Simulation summary

compound & symmetry & system & functional & yellowness b* & chroma C* & share of sunlight that a flat surface absorbs [%] & transmittance of daylight through a film 10 nm thick [%] & width of the hyperbolic range of photon energy [eV] & contrast of the reflectance between polarisations at 633 nm [points] \\
\hline
NaPt$_{6}$Ge$_{4}$ & No. 187 & wavelength: 633, thickness: 10 & DFT-r2SCAN & -1 & 6 & 44 & 29 & 0.00 & 8 \\